DFT results

Calculations on the surface reaction between MoF6* and BH2* giving MoF5* and BH2F* on molybdenum (110) with rev-vdW-DF2 (remark: this method puts whole depositions too far uphill; an adsorbed state has a lower form, perhaps behind a barrier) yield a reaction energy E_rxn, non-interacting separate adsorbates of -1.61 eV.
Calculations on the reaction SiI3N(C(CH3)(NCH(CH3)2))(CH(CH3)2)* → iPr-amd* + SiI3* on Ni-terminated δ-Ni2Si(100) (axes b < a < c) (iPr-amd: N,N'-diisopropylacetamidinate) with rev-vdW-DF2 (remark: not checked against measurements; a lower, chelated state may have been missed) yield a reaction energy E_rxn, non-interacting separate adsorbates of -2.00 eV.
Calculations on loss of one H atom from adsorbed CH2NH to the surface, forming CH2N* and H*, on Al-terminated Al3Ta(110) with r²SCAN+rVV10//rev-vdW-DF2 (remark: not checked against measurements) yield a reaction energy E_rxn, non-interacting separate adsorbates of 0.21 eV.
Calculations on the decomposition CH2NH* → CHNH* + H* over Al-terminated γ-TiAl(110) with RPBE//rev-vdW-DF2 (remark: not checked against measurements) yield a reaction energy E_rxn, non-interacting separate adsorbates of -0.28 eV.
Calculations on WCl6* dissociation to WCl5* + Cl* at the (110) surface of tungsten with r²SCAN+rVV10//rev-vdW-DF2 (remark: this method puts whole depositions too far uphill) yield a reaction energy E_rxn, non-interacting separate adsorbates of -4.12 eV.
Calculations on the reaction Ta(NMe2)5 → Ta(NMe2)4* + NMe2* (Ta(NMe2)5 = pentakis(dimethylamido)tantalum) at a full inhibitor layer of aniline (bound by aniline → C6H6N* + ½ H2; 1.9 per nm²), less one molecule per cell, on bare Ru(0001) surface (1.57 nm² surface unit cell) with r²SCAN+rVV10 (remark: not checked against measurements) yield a reaction energy from the separated reactants to the adsorbed products of -1.84 eV.
With rev-vdW-DF2, we obtain for the reaction RhCl(CO)2* + O* → RhCl(CO)* + CO2* on Rh(211) (remark: this method puts whole depositions too far uphill) a reaction energy E_rxn, non-interacting separate adsorbates of 0.11 eV.
With optB88-vdW//rev-vdW-DF2, we obtain for Mo–I bond cleavage in adsorbed MoI, leaving Mo* and I*, on Mo3Si(110) with Si termination (remark: this method puts whole depositions too far uphill) a reaction energy E_rxn, non-interacting separate adsorbates of 0.76 eV.
With optB88-vdW//rev-vdW-DF2, we obtain for the reaction Al(EtCp)Cl2* → Al(EtCp)Cl* + Cl* on Al/Ni-terminated NiAl(110) (remark: this method puts whole depositions too far uphill) a reaction energy E_rxn, non-interacting separate adsorbates of 0.27 eV.
With RPBE//rev-vdW-DF2, we obtain for H abstraction from NH3* forming NH2* and H* on Ir(111) functionalized with 3.1 acac per nm² (1.61 nm² cell, acac: acetylacetonate) (remark: not checked against measurements; the layer rearranges into a higher form than its reference, and a lower one may exist; the layer rearranges into a lower form than its reference; the layer has a lower arrangement that the search missed; the search may have missed a lower arrangement of the layer) a reaction energy E_rxn, non-interacting separate adsorbates of 0.84 eV.
Calculations on loss of one I atom from adsorbed AlI3 to the surface, forming AlI2* and I*, on Al-terminated Al3Ti(110) with RPBE//rev-vdW-DF2 (remark: this method puts whole depositions too far uphill) yield a reaction energy E_rxn, non-interacting separate adsorbates of -0.14 eV.
With r²SCAN+rVV10, we obtain for the reaction O-H* + HfI4 → O-HfI3* + HI at a full inhibitor layer of trimethoxy(propyl)silane (bound by Si(nPr)(OMe)3 + H* → SiC5H13O2* + CH4O; 2.5 per nm²) on amorphous HfO2 with 6.7 OH per nm² (1.19 nm² cell) (remark: not checked against measurements; one patch of a glass that a learned potential made; the separated products may be too high) a ΔE_rxn (separated reactants → separated products) of -0.43 eV.
Calculations on the etch step (*Si)SiF3 → *SiF + SiF2(g) (SiF2 leaving; once the site has reacted with 2 F2) on Si0.5Ge0.5(100)(2×1) with one F per dimer atom (Si centre initially coordinated by F at 1.56, 1.59 and 1.60 Å and by Si at 2.34 Å, 1.22 nm² supercell) with HSE06-D3(BJ)//r²SCAN+rVV10 (remark: r2SCAN+rVV10 missed its lab check on desorption; one random arrangement of the alloy) yield a reaction energy with the separated products as the final state of 2.52 eV.
Calculations on the reaction O-H* + MoCl5 → O-MoCl4* + HCl at a full inhibitor layer of butyl(dimethylamino)dimethylsilane (bound by SiMe2(nBu)(NMe2) + H* → SiC6H15* + C2H7N; 2.1 per nm²) on amorphous SiO2 film surface with an areal OH density of 4.1/nm² (1.45 nm² surface unit cell) with r²SCAN+rVV10 (remark: not checked against measurements; one patch of a glass that a learned potential made; the slab has a lower form) yield a reaction energy from the separated reactants to the adsorbed products of 0.50 eV and a ΔE_rxn (separated reactants → separated products) of 0.33 eV.
With HSE06-D3(BJ)//r²SCAN+rVV10 with a ωB97M-V cluster correction, we obtain for the reaction H* + H* → H2(g) (recombinative desorption) at two bonded surface atoms (Ge-H and Ge-H) on H-passivated Ge(110) (surface cell area 1.36 nm²) (remark: not checked against measurements) an energy change of reaction, final state = separated products of 1.49 eV, a surface reaction energy excluding product desorption of 1.40 eV and an E_des of the gaseous product of 0.08 eV.
With r²SCAN+rVV10//rev-vdW-DF2, we obtain for the reaction HiPr-amd* → iPr-amd* + H* on Co/Si-terminated CoSi(100) (HiPr-amd: N,N'-diisopropylacetamidine, iPr-amd: N,N'-diisopropylacetamidinate) (remark: not checked against measurements; the slab's lower magnetic state isn't used) a reaction energy E_rxn, non-interacting separate adsorbates of -0.23 eV.